compound & symmetry & system & method & remark & result \\
\hline
bare Ir(111) & - & Si atom (in H3NSi3; bonded to H and N, and to 2 Ir of the surface; one of 2 alike) of reacted trisilylamine (split into H3NSi3 (on Ir) and 6 × H (on Ir)), coverage 0.98 per nm² & r²SCAN on r²SCAN+rVV10 geometries & other products may be lower & Q_Bader of Si (ground state) 2.31 e; Bader charge on core-ionised Si, counting the hole's positive charge 1.18 e; Bader electron gain ΔN of the adsorbate in response to core ionization (overestimates the transferred charge) 1.76 \\
aqueous C2H5O7P2³⁻ & - & singlet, closed by a hydrogen bond from an acidic OH to another of its oxygens, protonated at alcohol O and phosphoryl O; ligand, in any protonation state: 1-hydroxyethane-1,1-diphosphonate & ωB97M-V/SMD//B3LYP-D4 with no outer waters & - & minimum donor-atom IAO partial charge -1.19 e; maximum hydrogen IAO charge 0.381 e \\
reaction Cu(iPr-amd)* + H* → Cu* + HiPr-amd* on Cu(111) & - & HiPr-amd: N,N'-diisopropylacetamidine, iPr-amd: N,N'-diisopropylacetamidinate & rev-vdW-DF2 & the saddle is only one stage's, and another may be higher; DFT didn't follow the whole path & dTS(Cu-N), breaking bond 1.99 Å; length of the forming N-H bond in the transition state 1.62 Å; absolute value of the transition-state imaginary frequency, frozen slab 1050 cm-1; net atomic Bader charges summed over the adsorbate in the transition state -0.11 e; ZPE difference between transition state and initial state -0.07 eV \\
wurtzite AlN & - & Ge_Al defect, overall spin moment 0 μB when the defect charge is +1, 1 μB when it is 0 & DD-r²SCAN & one charge is never the lowest (negative U); from an extrapolated curve; such barriers missed their lab check, and real ones can be far lower & classical electron-capture energy barrier from the crossing of the configuration-coordinate curves, initial charge +1 0.07 eV; electron capture barrier from Marcus theory (initial charge state +1) 0.08 eV \\
MoO2F2 on Mo(111) & - & - & rev-vdW-DF2 & - & shortest bond between an Mo atom of the adsorbate and an Mo atom of the surface 2.58 Å; minimum adsorbate–surface F–Mo distance 2.09 Å; minimum adsorbate–surface O–Mo distance 2.06 Å; longest Mo-F bond length in the adsorbate 2.09 Å; adsorbate Mo–O bond length 1.99 Å \\
gaseous Pb(OH)4 & - & name: tetrahydroxolead & binary-encounter-Bethe (BEB) theory on Hartree-Fock orbitals with an ωB97M-V threshold & not checked against measurements; too low, as an outer core shell is left out & σ_ion (total, electron impact, 12 eV) 0.0415 Å²; σ_ion (total, electron impact, 15 eV) 0.465 Å²; σ_ion (total, electron impact, 20 eV) 2.23 Å²; σ_ion (total, electron impact, 30 eV) 5.43 Å²; σ_ion (total, electron impact, 50 eV) 8.52 Å²; σ_ion (total, electron impact, 70 eV) 9.59 Å² \\
pristine NiAl (110) facet & - & O atom (bonded to C, and to 2 Al of the surface) of intact adsorbed acetone, 1.08 nm⁻² coverage & PBEsol ΔSCF on r²SCAN+rVV10 geometries & its lab check passed, but had no case like this & O 1s core-electron binding energy (CEBE) from EF on a scale anchored to one measured line 531.37 eV \\
oxygen vacancy near the SiO2/Si(001) interface & - & 0.2 Å on the Si side of interface 2, site bonded to 2 Si atoms & hybrid DFT (HSE06) & one site in one model; one charge is only metastable; this method missed its lab check & thermodynamic charge-state transition energy (+2/+1) from the top of the silicon valence band -0.15 eV; energy from the +2/+1 defect level up to the conduction band minimum of silicon 1.28 eV; ε(+2/+1) − E_VBM, a-SiO2 3.71 eV; Ec − E(+2/+1), amorphous SiO2 3.76 eV; thermodynamic charge-state transition energy (+2/0) from the top of the silicon valence band -0.64 eV; energy from the +2/0 defect level up to the conduction band minimum of silicon 1.76 eV \\
the gas-phase reaction Hf(NMe2)3(OSiH3) → Hf(NMe2)2(OSiH3) + NMe2 & - & - & PBE0-D3(BJ) & - & R(Hf-N_LG) in the reactant, LG = leaving group 2.023 Å; total Wiberg-Mayer bond index to the leaving ligand 0.98; reciprocal of the compliance constant of the bond that breaks 314 N/m; Bader charge of the leaving ligand in the reactant -0.59 e; ΔE_elec for dissociation into unrelaxed fragments 409 kJ mol⁻¹ \\
gas-phase reaction Pt(MeCp)Me3 + HF → PtMe3F + MeCpH & - & - & ωB97M(2)//PBE0-D3(BJ) & not checked against measurements; the saddle lies below the separated products; the barrier from the reactants' complex may be much higher & enthalpy of activation at 298 K (one step, relative to separated reactants) 72.5 kJ mol⁻¹ \\
SiH2OCH(CH2N(CH3)2)(CH3) surface species on nickel (111) & - & - & rev-vdW-DF2 & - & adsorbate O–Si bond length 1.65 Å; longest Si-H bond length in the adsorbate 1.74 Å \\
wurtzite GaN with Li on 16.7% of the cation sites and Nb on 16.7% of the cation sites & - & stress-free, one quasi-random Ga32Li8Nb8N48 cell & DFT (r2SCAN) & not checked against measurements; the gap is narrow, which makes responses unsure & ε⊥^S (static, E ⊥ c) 13.13; static dielectric constant along c at fixed strain 18.17 \\
amorphous Ga-Zn oxide (Ga:Zn = 1:1) & - & O atom (bonded to 1 Ga and 3 Zn; 3.01 Å from the defect) at an O vacancy holding one H (charge +1; as H on metal; the missing O was bonded to 1 Ga and 3 Zn; nearest metals Zn at 1.7 Å, Zn at 1.8 Å, Zn at 2.6 Å, Ga at 3.2 Å and Ga at 3.2 Å) & DFT (r2SCAN) & not checked against measurements; a learned potential made the glass; includes a lasting rearrangement of the glass; without the cell's charged background, about 0.2 eV higher per unit of positive charge; with the core hole its sign may differ & initial-state oxygen 1s core-electron binding energy minus its mean value in the film without defects 0.36 eV; O 1s BE shift (initial state only, same atom, defective minus pristine) 0.28 eV \\
gaseous FeI(CO)3⁺ & - & cation of: tricarbonyliodoiron & ωB97M-V//ωB97X-D3(BJ) & a ground state's spin is unsure & lowest-energy spin multiplicity 5 \\
clean silicon (001) 2×1 surface under an equibiaxial in-plane strain of +3.0% & - & reaction SiH2Cl2(g) → SiH2Cl* + Cl* (dissociative adsorption; the two halves go to facing atoms of two dimer rows) at whichever two nearby dimer atoms give the lowest path (bare Si and bare Si), A = 2.51 nm² per surface cell & r²SCAN+rVV10 & a bare dimer is flat rather than buckled in some state; on this stretched face a flat dimer may be lower & zero-point energy correction to the transition-state energy relative to the separated reactants 0.01 eV; ΔE_ZPE of the product state, referenced to the separated reactants 0.02 eV \\
zinc blende ZnS & F-43m & nearest-neighbor H_i–Na_Zn pair, charge 0, C3v symmetry, local vibrational mode: the 5th highest of 8, 2-fold degenerate, in a phonon gap & DFT (r2SCAN) & its lab check passed, but had no case like this & ν_harm 265 cm-1 \\